{"compound": "Al", "space_group": "Fm-3m", "system": "substrate-free layer, 0.69 nm thick, parallel to the (111) plane, 3-atomic-layer slab, ordered O adsorption on the top side at a coverage of 7.3 × 10¹⁴ atoms/cm²", "method": "r2SCAN", "density of states at the Fermi level (per atom of the conductor) [states/(eV atom)]": 0.370}
{"compound": "amorphous InGaZnO4 bearing 6.9 OH groups per square nanometer", "system": "C atom (bonded to 3 H and N; one of 2 alike) of intact adsorbed SiH3(NMe2), adsorption density 0.86 nm⁻²", "method": "PBEsol ΔSCF on r2SCAN+rVV10 geometries", "remark": "its lab check passed, but had no case like this; one small patch, and a learned potential made the glass; the surface is metastable, as it has a lower form; partly dissociated, with a bond stretched by over 18%", "core-level C 1s binding energy (from the vacuum level of the adsorbate-free surface, calibrated to one measured line) [eV]": 290.43}
{"compound": "AlI2 adsorbed on Al-terminated Al3Ti(110)", "method": "r2SCAN+rVV10//rev-vdW-DF2", "remark": "the same calculation in rev-vdW-DF2 missed its lab check", "formation energy (against Al(s), HI(g) and H2(g)) [eV]": -3.72}
{"compound": "junction of amorphous HfO2 and amorphous SiO2 between TiN(001) slabs with its oxygen content raised by 1.7 atoms per square nanometer", "system": "N atom (bonded to 6 Ti at 1.91 to 2.47 Å; 2.2 Å from the defect's centre; 1.8 Å into the electrode from the electrode's outer plane against the amorphous HfO2) at interstitial O (3.2 Å into the electrode from the electrode's outer plane against the amorphous HfO2) in a stack", "method": "LAK ΔSCF on r2SCAN geometries", "remark": "atoms' shifts narrowly missed their lab check; one small model of the interface", "core-level N 1s binding energy (from the Fermi level, calibrated to one measured line) [eV]": 396.57, "core-level N 1s binding-energy shift (relative to the mean line inside the electrode without the defect) [eV]": -0.55}
{"compound": "amorphous 5:1:6 indium-gallium-zinc oxide", "system": "Zn atom (neighbours O at 1.88, 1.94 and 2.11 Å; H at 1.62 Å; nearest metal Zn at 2.72 Å; 1.62 Å from the defect) at interstitial H (charge -1; as H on metal; nearest metals Zn at 1.6 Å, In at 2.0 Å, Zn at 3.0 Å, Ga at 3.1 Å and Zn at 3.2 Å)", "method": "LAK ΔSCF on r2SCAN geometries", "remark": "not checked against measurements; a learned potential made the glass; usually not the lowest form at this charge; without the cell's charged background, about 0.2 eV higher per unit of positive charge", "core-level Zn 2p binding-energy shift (relative to its element's mean in the defect-free film) [eV]": 0.03}
{"compound": "one chlorine atom introduced into the amorphous MoN structure", "system": "in one cell, at the highest saddle of the easiest endless path, with nearby atoms Mo 2.24, Mo 2.32, Mo 2.41, Mo 2.43, N 2.44, N 2.47, N 2.56 Å away, without zero-point energy", "method": "r2SCAN", "remark": "not checked against measurements; a site's energy may be too low, if the glass itself settled; a most stable site has a host atom moved to another place, and a lower one may have been missed; for H in metallic glasses such barriers are mostly above the measured ones; a learned potential made the glass", "activation energy of diffusion [eV]": 4.71}
{"compound": "α-cristobalite SiO2(101) with 4.9 single silanols per nm²", "system": "Ru atom (in C7H11Ru; bonded to 5 C, and to 2 O of the surface) of the adsorbed product of the step O-H* + Ru(EtCp)(dmpd) → O-Ru(dmpd)* + EtCpH (dmpd = 2,4-dimethylpentadienyl), coverage 0.61 per nm²", "method": "PBEsol ΔSCF on r2SCAN+rVV10 geometries", "remark": "its lab check passed, but had no case like this; its calibration, in a metal, may not carry over; the product may have lower forms; less sure for a transition metal in a compound", "core-level Ru 3d5/2 binding energy (from the vacuum level of the adsorbate-free surface, calibrated to one measured line) [eV]": 286.35}
{"compound": "8-formula-unit SrHfO3 perovskite supercell with 1 Ta substituted for Hf and 1 N for O", "system": "lowest-energy configuration found, zero stress, space group P1, pseudocubic axes with a ≤ b ≤ c", "method": "LDA", "remark": "not checked against measurements; includes local shifts around the defects", "mean polar displacement of Hf along a [Å]": 0.003, "mean polar displacement of Hf along b [Å]": 0.003, "mean polar displacement of Hf along c [Å]": 0.005}
{"compound": "neutral loss of CF3 on electron ionization of gaseous C2F5Br (products: CF2Br⁺ + CF3 + 2 e⁻)", "system": "parent molecule: bromopentafluoroethane", "method": "PBE0-D3(BJ)//ωB97X-D3(BJ)", "thermochemical threshold energy at 0 K [eV]": 12.08}
{"compound": "isolated neutral Ar–Ba diatomic system", "system": "ΔE = E_pair − ΣE_atom, lowest electronic state identified", "method": "scalar-relativistic PBE0", "remark": "not checked against measurements", "interaction energy (0.25 Å apart) [eV]": 10262.1, "interaction energy (0.3 Å apart) [eV]": 6698.0, "interaction energy (0.35 Å apart) [eV]": 4516.2, "interaction energy (0.4 Å apart) [eV]": 3177.2, "interaction energy (0.45 Å apart) [eV]": 2316.0, "interaction energy (0.5 Å apart) [eV]": 1734.2}
{"compound": "aqueous-phase [Y(HO2)3(H2O)3]", "system": "roughly capped square antiprismatic, singlet, ligand bound by 3 O and 3 OH, protonated at coordinated O ×3; ligand, in any protonation state: peroxide", "method": "B3LYP-D4/C-PCM with 12 explicit outer waters", "mean bond length from Y to the ligand's O [Å]": 2.307, "mean bond length from Y to the ligand's OH [Å]": 2.463, "mean bond length from Y to water [Å]": 2.415, "number of hydrogen bonds donated to the outer waters": 9, "number of hydrogen bonds accepted from the outer waters": 9}
{"compound": "reaction MoO2(acac)2(g) + 1/6 O3(g) → Mo(s) + 7/2 CH3CHO(g) + 3 CO(g)", "system": "acac: acetylacetonate", "method": "ωB97M-V with measured sublimation enthalpies", "remark": "this method missed its lab check", "reaction enthalpy at 298 K [eV]": 2.35}
{"compound": "single F-for-O substitution in an amorphous oxide with cation composition In:Ga:Zn = 2:3:1", "method": "HSE06", "remark": "a learned potential made the glass; not checked against measurements", "standard deviation over sites of the reaction energy of filling the O vacancy (from ½F2, charge 0 when empty and +1 when filled, Fermi level at the conduction band minimum) [eV]": 0.48, "standard deviation over sites of the reaction energy of filling the O vacancy (from ½F2, charge +2 when empty and +1 when filled, Fermi level at the conduction band minimum) [eV]": 0.49}
{"compound": "solid form of Al(C6H15N)Br3 containing the C6H15N moiety (SMILES CCN(CC)CC)", "system": "molecular crystal, space group Pna21, 4 formula units per primitive cell, an ordered model of a disordered crystal", "method": "PBE0-D4//rev-vdW-DF2", "remark": "the same calculation in rev-vdW-DF2 missed its lab check on differences between like compounds", "static sublimation energy (no vibrations) [kJ/mol]": 106.2, "sublimation enthalpy at 298 K (estimated as the static energy minus 2RT) [kJ/mol]": 101.2, "D4 dispersion part of the static sublimation energy [kJ/mol]": 91.0}
{"compound": "InMe3 on the adsorbate-free Pt(111) surface", "system": "coverage 0.94 per nm², reacted: split into InCH3 (on Pt) and 2 × CH3 (on Pt), 2 In-C bonds opened", "method": "r2SCAN+rVV10", "net Bader charge on the adsorbate's original atoms [e]": 0.70, "work function change on adsorption [eV]": -1.15}
{"compound": "slab model of the orthorhombic Pca21 HfO2 (011) surface (free-standing, 8 cation layers)", "system": "polar axis c, with 1 × (O²⁻ added on the positive face and O²⁻ taken off on the negative face) per 37 Å² cell", "method": "r2SCAN+rVV10", "remark": "not checked against measurements; it may have no barrier to the lower form; only metastable", "effective coordination number in cation layer 1 (counted from the polarization's positive face)": 4.3, "effective coordination number in cation layer 2 (counted from the polarization's positive face)": 6.1, "effective coordination number in cation layer 3 (counted from the polarization's positive face)": 7.1, "effective coordination number in cation layer 4 (counted from the polarization's positive face)": 7.1, "effective coordination number in cation layer 5 (counted from the polarization's positive face)": 7.0, "effective coordination number in cation layer 6 (counted from the polarization's positive face)": 6.3}
{"compound": "(Zn, Zr)-codoped w-Al0.75Sc0.25N with Zn on 2.08% and Zr on 2.08% of cation sites", "system": "0 GPa, Al34Sc12ZrZnN48 quasirandom supercell, single configuration", "method": "HSE06", "remark": "the same calculation in r2SCAN+rVV10 missed its lab check", "electromechanical coupling kt² [%]": 16.1}
{"compound": "(110) Al3Zr surface", "space_group": "I4/mmm", "system": "outer planes as cut: Al2Zr2/Al4/Al2Zr2/Al4 at depths of 0.0/1.4/2.8/4.3 Å, axes: 4.0 × 4.0 × 17.3 Å", "experiment": "Al3Zr (phase not stated): work function = 3.31 eV (1400 K, approximate)", "method": "RPBE//rev-vdW-DF2", "remark": "not checked against measurements", "work function [eV]": 3.75}
{"compound": "[Sn(NH3)(H2O)5]²⁺(aq)", "system": "pentagonal pyramidal, singlet", "method": "B3LYP-D4/C-PCM with 12 explicit outer waters", "mean bond length from Sn to ammonia [Å]": 2.311, "mean bond length from Sn to water [Å]": 2.628, "number of hydrogen bonds donated to the outer waters": 10, "number of hydrogen bonds accepted from the outer waters": 3}
{"compound": "gaseous MoCl(OMe)", "system": "name: chloro(methoxo)molybdenum", "method": "B2GP-PLYP-D3(BJ)//ωB97X-D3(BJ)", "remark": "not checked against measurements", "vertical ionization energy [eV]": 7.82, "adiabatic ionization energy [eV]": 7.28, "adiabatic electron affinity [eV]": 1.39, "anion vertical detachment energy [eV]": 1.94}
{"compound": "SiH4* on rutile SnO2(110) fluorinated with 4.7 on-top and 4.7 bridging F per nm²", "system": "adsorbed as the whole molecule, 0.78 per square nanometre", "method": "RPA@PBEsol//r2SCAN+rVV10", "remark": "not checked against measurements; depends on the slab's thickness; at best metastable, as a reacted form is lower in r2SCAN+rVV10", "adsorption energy (negative if bound) [eV]": -0.09}
{"compound": "As substituting for Si at the Σ5 (001) twist grain boundary in diamond-cubic Si", "system": "q = 0, 1 solute atom per 1.48 nm²", "method": "HSE06", "remark": "not checked against measurements; a carrier is delocalized, so it depends on the cell's size", "segregation energy from a substitutional site in bulk Si (negative if bound) (most stable site) [eV]": -0.31}
{"compound": "CCHCHCHC(a) → CHCHCHC(a) + C(a) on TiAl(110) (γ phase, Al-terminated)", "method": "r2SCAN+rVV10//rev-vdW-DF2", "remark": "not checked against measurements; the slab's lower magnetic state isn't used", "reaction energy (each species adsorbed separately) [eV]": 0.09}
{"compound": "V_O with added H near the a-SiO2/a-InGaZnO4 interface (model 2)", "system": "a-InGaZnO4 side of interface 1, d = 3.2 Å", "method": "r2SCAN", "remark": "one site in one model; shallow levels aren't counted; the passivant doesn't stay bonded at the defect; includes a wider rearrangement of the stack", "stable charge across the gap of amorphous InGaZnO4 [e]": 3}
{"compound": "SbF6⁻ (aq)", "system": "octahedral, S = 0", "method": "ωB97M-V/SMD//B3LYP-D4 with no outer waters", "HOMO energy [eV]": -13.484, "LUMO energy (may be a diffuse state) [eV]": -0.339, "continuum solvation energy [kJ/mol]": -188.9, "dipole moment (about the center of mass) [D]": 0.00}
{"compound": "H⁻ production by DEA to gas-phase V(O)H3 with V(O)H2 as the neutral fragment", "method": "r2SCAN-D4//ωB97X-D3(BJ)", "remark": "not checked against measurements", "thermochemical threshold energy at 0 K [eV]": 1.58}
{"compound": "the gas-phase reaction V(NEtMe)4 + NH3 → V(NH2)(NEtMe)3 + HNEtMe", "method": "r2SCAN-D4//PBE0-D3(BJ)", "remark": "not checked against measurements; the barrier from the reactants' complex may be much higher", "activation enthalpy at 298 K (one step, from separated reactants) [kJ/mol]": 55.3}
{"compound": "Ru (0001), bare", "system": "H2O adsorbed on a full inhibitor layer of methoxytrimethylsilane (bound by SiMe3(OMe) → SiC4H11O* + ½ H2; 2.5 per nm²), 1.57 nm² surface unit cell", "method": "r2SCAN+rVV10", "remark": "includes a rearrangement of the surface; some of the layer's molecules broke further as it was packed", "shortest distance from the molecule's O to the surface's Ru [Å]": 2.19, "shortest distance from the molecule's H to the surface's O [Å]": 1.62, "net Bader charge of the adsorbed molecule [e]": 0.03}
{"compound": "Ta at the coincidence interface of Mo(110) with Ta-terminated WC-type TaN(0001)", "system": "one solute atom per 1.05 nm², matched at 15:14 surface cells, rotated by 0.4°, TaN strained by 1.4% and -0.7%", "method": "RPBE", "remark": "the same calculation in r2SCAN missed its lab check; an idealized interface, with no sites tried inside the TaN", "Rice-Wang change in the work of separation per solute atom (negative if embrittling) (solute on the Mo fracture surface) [eV]": -0.04}
{"compound": "reaction Mo(CH3C(CH2)(CH3)N)* → Mo* + CH3C(CH2)(CH3)N* on Mo/Si-terminated tetragonal MoSi2(110)", "method": "rev-vdW-DF2", "remark": "this method puts whole depositions too far uphill", "reaction energy (each species adsorbed separately) [eV]": 0.15}
{"compound": "cleavage of fluorine from surface-bound WO2F2, with WO2F and F both staying adsorbed, on tetragonal WSi2(112) terminated by silicon", "method": "r2SCAN+rVV10//rev-vdW-DF2", "remark": "the same calculation in rev-vdW-DF2 missed its lab check; the barrier may be too low, as DFT didn't follow the whole path", "activation barrier from the adsorbed reactant [eV]": 0.43, "energy of the transition state relative to the gas-phase reactant [eV]": -3.04}
{"compound": "gas-phase dissociative ionization e⁻ + CuCl(C2Me2) → Cu(C2Me2)⁺ + Cl + 2 e⁻", "system": "C2Me2: 2-butyne", "method": "B2GP-PLYP-D3(BJ)//ωB97X-D3(BJ)", "remark": "not checked against measurements", "thermochemical threshold energy at 0 K [eV]": 10.76}